HSE predicts that AlGa3P3As in No. 8 has a calculated bandgap of 2.09 eV.
DD-r2SCANH predicts that GaAgTe2 in No. 122 ((110) plane strained biaxially by -3%) has a calculated bandgap of 1.43 eV. In experiments on unstrained GaAgTe2 (chalcopyrite, I-42d), the band gap is 1.32 eV (300 K).
HSEsol gives W4TiC5 in Amm2 a calculated bandgap of 0.00 eV.
HSE gives PbHfO4 in No. 47 a calculated bandgap of 1.75 eV.
HSE gives AlAuPdMg2 in No. 15 a calculated bandgap of 0.00 eV.
HSE predicts that Bi2Mg2O7 in No. 12 has a calculated bandgap of 2.19 eV.
r²SCAN gives CdBaOSe in No. 186 ((0001) plane strained biaxially by +1.5%) a calculated bandgap of 2.03 eV.
CAM-B3LYP predicts that B2NAs in No. 115 (uniaxial strain ε = -0.8% along [001]) has a calculated bandgap of 3.86 eV.